First-principles data

r²SCAN predicts that Y₃RuGe₃ (C2/m) has a permittivity at 633 nm (ε1) of 7.0 and a permittivity at 633 nm (ε2) of 12.